Calculated properties

DD-PBE0 on HSE06 geometries gives Nb on Hf's site next to Sc on Hf's site in monoclinic HfO2 in P21/c (charge +1, spin 1/2, about C1 symmetry, nucleus: Sc with 7 O at 2.12 to 2.28 Å, part of the defect, 2.19 Å from the atom with the most spin) (remark: not checked against measurements) a quadrupole coupling eQVzz/h of ⁴⁵Sc of 13.8 MHz.
r2SCAN on HSE06 geometries gives the complex formed by an Al vacancy defect and Sc on the Al site in 2H-AlN (charge -2, spin 1/2, about C1 symmetry, nucleus: Sc with 5 N at 1.93 to 2.72 Å, part of the defect, 4.36 Å from the atom with the most spin) (remark: not checked against measurements) a quadrupole coupling eQVzz/h of ⁴⁵Sc of -31.9 MHz.
r2SCAN on HSE06 geometries predicts that the complex formed by H in an interstitial position and Sc on the Zr site in m-ZrO2 (charge -1, spin 1/2, about C1 symmetry, nucleus: Sc with 7 O at 2.09 to 2.23 Å and 1 H at 2.27 Å, part of the defect, 4.18 Å from the atom with the most spin) (remark: not checked against measurements; this charge is never the stable one) has a quadrupole coupling eQVzz/h of ⁴⁵Sc of 5.97 MHz.
r2SCAN on HSE06 geometries predicts that the complex formed by a Ga vacancy defect and Sc on the Ga site in wurtzite GaN (charge -1, spin 1, about Cs symmetry, nucleus: Sc with 4 N at 1.97 to 2.16 Å, part of the defect, 4.56 Å from the atom with the most spin) (remark: not checked against measurements; the sign means little, as η is near 1) has a quadrupole coupling eQVzz/h of ⁴⁵Sc of 23.1 MHz.
r2SCAN on HSE06 geometries predicts that the complex formed by Sc on the Mg site and Ga on the Mg site in periclase (MgO) (charge -1, spin 1/2, about C2v symmetry, nucleus: Sc with 6 O at 2.15 to 2.32 Å, part of the defect and with the most spin) (remark: not checked against measurements; the sign means little, as η is near 1) has a quadrupole coupling eQVzz/h of ⁴⁵Sc of -6.80 MHz.
DD-PBE0 on HSE06 geometries gives the complex formed by Sc on the Si site and P on the Si site in 4H-SiC (4H polytype, charge +1, spin 1/2, on the quasi-cubic site of Si and the quasi-cubic site of Si, about C1 symmetry, nucleus: Sc with 5 C at 2.09 to 2.93 Å, part of the defect, 2.15 Å from the atom with the most spin) (remark: not checked against measurements) a quadrupole coupling eQVzz/h of ⁴⁵Sc of -11.2 MHz.
r2SCAN on HSE06 geometries gives Sc on Hf's site next to Si on Hf's site in HfZrO4 in Pc (polar orthorhombic phase, Hf and Zr in alternate (001) planes, charge 0, spin 1/2, about C1 symmetry, nucleus: Sc with 7 O at 2.04 to 2.80 Å, part of the defect, 2.8 Å from the atom with the most spin) (remark: not checked against measurements; a lower, rearranged state exists) a quadrupole coupling eQVzz/h of ⁴⁵Sc of -20.6 MHz.